DFT results

AlH(CH3)F adsorbed on Al-terminated γ-TiAl(110) by detailed balance with unit sticking on optB88-vdW//rev-vdW-DF2 (remark: the same calculation in rev-vdW-DF2 missed its lab check on binding energies) => lg(k_des/s⁻¹) at T = 200 °C -1.2, lg(k_des/s⁻¹) at T = 300 °C 2.0, lg(k_des/s⁻¹) at T = 400 °C 4.2
clean (0001) surface of ruthenium, reaction Ru(dmbd)(CO)3 → C9H9O3Ru* + H* (by C-H scission; Ru(dmbd)(CO)3 = tricarbonyl(2,3-dimethylbutadiene)ruthenium) at a full inhibitor layer of ethanol (bound by EtOH → C2H5O* + ½ H2; 5.7 per nm²), A = 1.57 nm² per cell by optB88-vdW//r²SCAN+rVV10 (remark: not checked against measurements; an unconfirmed saddle; the inhibitors move aside, over an unknown barrier) => transition-state energy referenced to the reactants at infinite separation 1.41 eV, E_a from the adsorbed state 2.01 eV, ΔE‡ shift of the TS level by the inhibitor (inhibited − uninhibited, best site on each) 4.28 eV
monoclinic HfO2 (space group P21/c), Ni on Hf's site, charge +2, spin 1, about C1 symmetry, nucleus: O with 1 Ni at 1.94 Å and 2 Hf at 2.33 to 2.48 Å, with the most spin by PBEsol on HSE06 geometries (remark: a lower, rearranged state exists) => ¹⁷O A_iso -14.2 MHz, anisotropic ¹⁷O hyperfine coupling constant b (A∥ = a + 2b) -34.8 MHz, ¹⁷O quadrupole coupling constant -3.65 MHz, local spin population from Voronoi analysis 0.661 electrons
the gas-phase protolysis SiH2Cl2 + CH3OH → SiHCl2OCH3 + H2 by ωB97X-D3(BJ) => distance between the newly bonded Si and O atoms in the first product 1.62 Å, Mayer bond order of the new Si-O bond in the first product 1.26, Hirshfeld partial charge on the Si atom of the first product 0.41 e, H–H bond distance (new bond, second product) 0.76 Å, Mayer bond order of the new H-H bond in the second product 1.00
non-crystalline Ga₂O₃, O atom (bonded to 3 Ga; 3.53 Å from the defect) at an O vacancy (charge 0; the missing O was bonded to 2 Ga; nearest metals Ga at 1.3 Å, Ga at 1.6 Å, Ga at 3.0 Å, Ga at 3.5 Å and Ga at 3.7 Å) by LAK on r²SCAN geometries (remark: such values missed their lab check; a learned potential made the glass; includes a lasting rearrangement of the glass) => C_Q(¹⁷O) 4.92 MHz
amorphous SiO2 with 4.1 OH per nm², reaction O-[C8H11O2Si]* + Hf(NMe2)4 → O-Hf(NMe2)3* + [C8H11O2Si]NMe2 (Hf(NMe2)4 = tetrakis(dimethylamido)hafnium) at a full inhibitor layer of trimethoxy(phenyl)silane (bound by SiPh(OMe)3 + H* → SiC8H11O2* + CH4O; 2.1 per nm²), less one molecule per cell,, 1.45 nm² cell by ωB97M-V//r²SCAN+rVV10 (remark: not checked against measurements; one patch of a glass that a learned potential made; the reference layer relaxed to a lower form; the slab has a lower form) => energy change of reaction from isolated reactants to adsorbed products -0.60 eV, reaction energy from the separated reactants to the separated products -0.11 eV
half-Heusler MgAuSn (space group F4̄3m), r2SCAN lattice parameters and atomic positions by DFT-r2SCAN => ρλ at constant λ 12.0 ×10⁻¹⁶ Ω m²
gas-phase reaction ZnH(OH) → Zn + H2O by ωB97M(2)//PBE0-D3(BJ) (remark: not checked against measurements; the program warned about an electronic state) => enthalpy of activation at 298 K (one step) 284.6 kJ mol⁻¹
gas-phase reaction Al(iPr-amd)I2 → Al(CH3)I2 + CH3CH(CH3)NC(CH3)NCHCH3, iPr-amd: N,N'-diisopropylacetamidinate by ωB97M(2)//PBE0-D3(BJ) (remark: the same calculation in ωB97M-V missed its lab check on main-group barriers; the saddle lies below the separated products; a bond opens before this saddle, over an unknown barrier) => activation enthalpy at 298 K (one step) 267.9 kJ mol⁻¹
tetragonal (P42/nmc) Hf0.5Zr0.5O2 with N on 1.56% of the anion sites and F on 1.56% of the anion sites, fully relaxed Hf₁₆Zr₁₆O₆₂NF supercell, one special quasi-random structure by DFT-r2SCAN (remark: not checked against measurements; the tetragonal cell is distorted, and is tetragonal only on average) => ⟨ε_∞⟩ 4.88
a 5-atom Mo cluster on monolayer MoS2, unreacted with the surface by rev-vdW-DF2 (remark: the same calculation in r2SCAN+rVV10 missed its lab check; rests on an intact structure that is metastable against reacting with the surface; the flat form isn't level) => energy of the heaped or upright form less the flat-lying form -1.67 eV
SnS-type GeSe monolayer, +4% uniaxial armchair strain, no in-plane Poisson relaxation, optimization started from the polar phase by HSE06 on r²SCAN+rVV10 geometries (remark: not checked against measurements) => calculated bandgap 2.21 eV
vacuum-separated Hf₀.₅Zr₀.₅O₂ (1̄01) slab containing 5 cation layers and constructed from the monoclinic structure (space group P21/c), clean surfaces, Hf and Zr occupying alternate lattice planes by HSE06 on r²SCAN+rVV10 geometries (remark: not checked against measurements; the k-mesh can miss a band edge) => ionisation energy on the higher-vacuum-level side 7.57 eV, ionisation energy on the lower-vacuum-level side 7.53 eV, electron affinity χ on the side with the higher vacuum level 2.15 eV, EA (lower-vacuum-level face) 2.11 eV, calculated bandgap (counting any surface states) 5.42 eV
non-crystalline In–Ga–Zn oxide with [In]:[Ga]:[Zn] = 10:1:1, In atom (with a share of the trapped electrons; neighbours O at 2.08, 2.11 and 2.17 Å; nearest metal In at 2.69 Å; 2.64 Å from the defect) at an O vacancy holding one H (charge -1; as H on metal; the missing O was bonded to 3 In; nearest metals In at 2.1 Å, In at 2.2 Å, In at 2.3 Å, In at 2.6 Å and In at 3.6 Å) by LAK on r²SCAN geometries (remark: such values missed their lab check, which had only other elements; a learned potential made the glass; it may ionize in a larger cell; metals trap two of the electrons, and in HSE06 such forms are almost never as stable as charge +1) => indium-115 quadrupolar coupling C_Q 95 MHz, η_Q 0.55
NiSi (space group Pnma), point defect Pt_{Ni} by DFT-r2SCAN => net Bader charge of platinum -1.71 e, local magnetic moment on Pt 0.0 μ_B, V_rel 7.1 Å^3, shortest platinum-silicon distance 2.36 Å, shortest platinum-nickel distance 2.66 Å
Fe⁻ + PF₃ dissociation channel of gaseous Fe(PF₃)⁻ by ωB97M-V//ωB97X-D3(BJ) (remark: not checked against measurements) => energy change on dissociation at 0 K 0.74 eV
(0001)-oriented α-Al₂O₃ with a hydroxylated surface, 15.3 bridge-bonded OH per nm², reaction O-H* + O-AlMe(OiPr)* → (O)2Al(OiPr)* + CH4 (later ligand exchange; following O-H* + AlMe2(OiPr) → O-AlMe(OiPr)* + CH4; the grafted Al is bonded to one O and one OH of the surface), A = 1.37 nm² per surface cell by transition-state theory on r²SCAN+rVV10 (remark: this method missed its lab check on barriers) => lg(k/s⁻¹) at 100 °C 1.1, lg(k/s⁻¹) at 200 °C 3.6, lg(k/s⁻¹) at 300 °C 5.2, lg(k/s⁻¹) at 400 °C 6.4
phosphorus-doped oxide (PSG) with 1 P per 8 Si (Si₃₂P₄O₇₄ cell), reaction P-O + NH3 → P-NH2 + H-O of one molecule with one P-O bond, one scissile bond of 1.58 Å selected for a low-lying transition state, with 4 O around the target P and 2 P around the leaving O, whose other bond is at 132° to it by rev-vdW-DF2 on r²SCAN+rVV10 geometries (remark: barely checked against measurements; the glass is a bond-switching model; other bonds change too; probably about 0.2 eV too low, to judge by coupled cluster on molecules; includes the molecule's move from another atom, where it may react more easily) => energy barrier relative to the most stable pre-reaction complex at the bond 1.86 eV
clean (110) surface of tungsten, reaction HfCp(NMe2)3 → C11H22HfN3* + H* (by C-H scission; HfCp(NMe2)3 = (cyclopentadienyl)tris(dimethylamido)hafnium) at a full inhibitor layer of ethanethiol (bound by EtSH → C2H5S* + ½ H2; 6.1 per nm²), 1.48 nm² surface unit cell, gas-phase pressure of 10 Pa by transition-state theory on rev-vdW-DF2//r²SCAN+rVV10 (remark: not checked against measurements; an unconfirmed saddle; with estimated vibrations) => activation energy of the reaction from the adsorbed state, from the local Arrhenius slope at 250 °C 2.68 eV, log10(k/s⁻¹) from the adsorbed state at 250 °C -17.6, log10 of the reaction probability at 250 °C -34.7
NaCl-type MgO with 4 Be substituted for Mg per 16 formula units, one quasi-random cell, (111) film at +2% biaxial strain, space group P1, pseudocubic axes a ≤ b ≤ c, single domain at 0 K and fixed strain by DFT (LDA) (remark: the same calculation in r2SCAN+rVV10 missed its lab check; for one orientation of the dopants; r2SCAN+rVV10 misses the rise in permittivity seen in real (Be,Mg)O films) => orientationally averaged static dielectric constant 10.2, static dielectric constant ε_s normal to the film plane 9.58, static dielectric constant along a 9.90, static dielectric tensor component ε_bb 10.3, c-axis static κ 10.4
gaseous BMe2(NMe2), name: (dimethylamino)dimethylborane by ωB97X-D3(BJ) => distance from central B to ligand C 1.587 Å, r(B-N) 1.409 Å, angle between two B–C bonds 117 deg, smallest C–B–N valence angle 120 deg, largest C–B–N bond angle 123 deg
zinc-blende Si₀.₅Ge₀.₅ (space group F4̄3m), point defect V_{Si}, an ordered alloy, charge -2, spin 1, about C3v symmetry, nucleus: Si with 4 Ge at 2.40 to 2.41 Å, 2.41 Å from the atom with the most spin, mean of 3 alike by r²SCAN on HSE06 geometries (remark: the ground state is unsure; rough, as it's sensitive to the k-mesh; the isotropic part lacks core polarization) => A_iso(²⁹Si) -3.58 MHz, ²⁹Si anisotropic hyperfine parameter b (with A∥ = a + 2b) -0.98 MHz
antipolar orthorhombic (Pbca) HfO2 with Zr on 50% of the cation sites, with the dopants filling adjacent cation planes in turn, normal to the polar phase's c axis, Hf₁₆Zr₁₆O₆₄ cell at its equilibrium lattice parameters by DFT (LDA) => calculated bandgap (counting any defect levels) 3.94 eV
LaRuSi2 (space group P21/m), r2SCAN structure, axes b < a < c by HSE06 + Boltzmann transport with a constant mean free path (remark: not checked against measurements) => transverse ordinary magnetoresistance Δρ/ρ_0 (three-axis mean, B × mean free path = 100 T·nm) 1.1 %, transverse ordinary magnetoresistance Δρ/ρ_0 (three-axis mean, B × mean free path = 1000 T·nm) 31 %, longitudinal orbital magnetoresistance Δρ/ρ at Bℓ = 100 T nm, averaged over three axes 0.61 %, longitudinal orbital magnetoresistance Δρ/ρ at Bℓ = 1000 T nm, averaged over three axes 14 %